Calculated properties

When BaAgCuF6 (space group P312) is calculated with DFT-r2SCAN, the effective density of states in the valence band at 300 K is 2.1e+21 cm⁻³, the spacing between the uppermost valence band and the next one of like spin is 0.00 eV and the E_VBM − E_VBM(opposite spin) is 0.18 eV.